Calculated properties

[optB88-vdW] monoclinic OsIrSe4 (P2/m), at 1 GPa: density of states within about 0.2 eV of the Fermi level = 0.985 states/eV per atom
[DFT-r2SCAN] monoclinic ordered Sn0.375Si0.625 (Pm): electron effective mass = 0.20 m_e